DFT results

| Crystal | System | Method | Remark | kB T² d ln k_des/dT for molecular desorption at 250 °C [eV] | log10 of the rate coefficient for molecular desorption in s⁻¹ at 150 °C | log10 of the rate coefficient for molecular desorption in s⁻¹ at 250 °C | log10 of the rate coefficient for molecular desorption in s⁻¹ at 350 °C |
|---|---|---|---|---|---|---|---|
| methylated amorphous SiO2 with 2.8 Si-CH3/nm² and 1.4 OH/nm² (model of SiOCH) | triethylaluminium adsorbed on a full inhibitor layer of (dimethylamino)trimethylsilane (bound by SiMe3(NMe2) + H* → SiC3H9* + C2H7N; 0.7 per nm²), 1.45 nm² cell | transition-state theory on optB88-vdW//r2SCAN+rVV10 | not checked against measurements; one patch of a glass that a learned potential made; the slab may have a lower form; with estimated vibrations | 0.88 | 9.0 | 11.1 | 12.4 |